At the r2SCAN+rVV10 with HSE06 band edges level, an orthorhombic IrSi (010) contact to tetragonal Ga2AsP (100) [zincblende (110)] (remark: this method failed a lab check: a barrier's change between two metals on one substrate) shows an n-SBH of 1.08 eV and a p-SBH of 0.68 eV.
According to r2SCAN+rVV10 with HSE06 band edges, a C49 ZrSi2 (010) contact to β-In2S3 (001) (remark: this method failed a lab check: a barrier's change between two metals on one substrate) has an n-SBH of -0.31 eV and a p-SBH of 2.24 eV.
At the r2SCAN+rVV10 with HSE06 band edges level, a tetragonal Nb4O5 (201) contact to hexagonal WSe2 (0001) (remark: this method failed a lab check: a barrier's change between two metals on one substrate) shows an n-SBH of 0.27 eV and a p-SBH of 1.15 eV.
At the r2SCAN with HSE06 band edges level, TaB2/AlGaN2 (000-1) (remark: this method failed its lab check) shows an n-SBH of 1.83 eV and a p-SBH of 2.36 eV.